* (100) Cr2GeS4 surface (space group Fd-3m), outermost layer a half layer of Ge, subsurface 2 S: r²SCAN WF 4.75 eV
* (010) La2PtCu surface (space group Pmc21), outermost layer LaPt, subsurface LaPt: r²SCAN WF 2.74 eV
* (101) SrPdGe2Si surface (space group I4mm), outermost layer a half layer of Sr, subsurface Ge and Si: r²SCAN WF 2.79 eV
* Ti3As (space group P42/n), (001) surface, ending in As (out of TiAs) over Ti (out of TiAs) and Ti: r²SCAN WF 3.94 eV